Calculated properties

With PET-OMAD-S (machine-learned potential), we obtain for MgCu5S3Te3 in No. 156 a G_Hill of 4.48 GPa, a VRH-averaged elastic modulus E of 13.16 GPa, an elastic modulus C11 of 73.59 GPa, an elastic modulus C12 of 68.86 GPa, an elastic modulus C13 of 55.12 GPa and an elastic modulus C33 of 103.9 GPa.
With TM, we obtain for K3MnO4 in No. 121 a largest local spin magnetic moment μ_spin of 1.581 μ_B.
With DFT-r2SCAN, we obtain for Au4AgGa in No. 65 a density of electronic states g(E) within roughly 0.2 eV on either side of the Fermi level of 0.296 states/eV per atom, a G_Hill of 18.48 GPa, a VRH-averaged elastic modulus E of 52.95 GPa, a polycrystalline Poisson's ratio ν (Hill average) of 0.433, a vL (polycrystal) of 3.169 km s⁻¹ and a transverse wave speed cT in a polycrystalline solid of 1.090 km s⁻¹.
With DFT-r2SCAN, we obtain for Hf2TlN in R3m a mean atomic volume of 16.9 Å³ per atom.
With DFT-r2SCAN, we obtain for Ta5NbS8 in No. 6 (at 3 gigapascals) a longest Ta–neighbour distance in the first coordination sphere of 2.840 Å and a ΔV/V0 of -2.916 %.
Calculations on SnPb5Se3TeS2 in No. 8 with DFT-PBEsol yield a D_calc of 7.853 g/cc, a nearest-neighbor distance averaged over all atoms of 2.944 Å, a lattice constant a of 14.18 Å, a b of 4.283 Å, a c lattice constant of 12.17 Å and a conventional unit-cell parameter β of 115.0 degrees.
Calculations on Hf2NbWC4 in No. 12 with DFT-r2SCAN yield a mean atomic volume of 11.5 Å³ per atom.
Calculations on PtRhNiAl3 in No. 139 with HISS yield a calculated band-gap energy of 0.00 eV.
Calculations on RbDyO2 in No. 166 with DFT-HSE06 yield a largest local spin magnetic moment μ_spin of 4.878 μ_B.
With DD-RSH-CAM, we obtain for C2H6Mg in No. 14 a calculated band-gap energy of 4.93 eV.
Calculations on Ti2V2C3 in R3m (-2% biaxial strain in the (0001) plane) with MN15-L yield a density of electronic states g(E) within roughly 0.2 eV on either side of the Fermi level of 0.390 states/eV per atom.
Calculations on HfTi3O8 in Immm (-0.8% uniaxial strain along [100]) with DFT-r2SCAN yield a harmonic mean of the directional hole effective masses of 2.509 m₀, a ΔE vs. the undeformed cell of 0.894 meV per atom and a σ (uniaxial, tension positive) of -3.292 GPa.
Calculations on MgCdB4 in No. 69 with PET-MAD-S 1.6 (machine-learned potential) yield a mean atomic volume of 10.2 Å³ per atom.
Calculations on Sc2CuIn3 in P3m1 with DFT-HSE06 yield a density of electronic states g(E) within roughly 0.2 eV on either side of the Fermi level of 0.176 states/eV per atom, a G_Hill of 45.65 GPa, a VRH-averaged elastic modulus E of 113.3 GPa, an elastic modulus C11 of 143.1 GPa, an elastic modulus C12 of 60.96 GPa and an elastic modulus C13 of 37.72 GPa.
With vdW-DF-cx, we obtain for ZnPd2In in No. 225 a K0 of 143 GPa.
With AM05, we obtain for Mo2VN in No. 194 a calculated band-gap energy of 0.00 eV.